Li₄MgZn₂S₅ (P4̄m2, tetragonal) by DFT (r2SCAN) -> bulk modulus 58 GPa
Na7TlCl8 (Fm-3m) by r2SCAN+rVV10 -> bulk modulus 28 GPa
MgAl2Si10O24 (P1) by DFT (r2SCAN) -> bulk modulus 48 GPa
AuGe2 (Cmcm) by DFT (r2SCAN) -> bulk modulus 71 GPa